Simulation summary

hydroxylated monoclinic HfO₂(1̄11) slab carrying 2.3 bridging and 2.3 terminal OH groups per square nanometer, band of the bend of CH bonded to two C and Ru (mixed with the C-C stretch of CH bonded to two C and Ru; the highest in wavenumber of 4 such; one mode per cell) at the reacting site after the step O-H* + Ru(EtCp)(dmpd) → O-Ru(EtCp)* + Hdmpd (dmpd = 2,4-dimethylpentadienyl), cell covering 1.3 square nanometres by r2SCAN+rVV10 (remark: such values missed their lab check in r2SCAN+rVV10; the product may have lower forms) -> harmonic wavenumber 1478 cm-1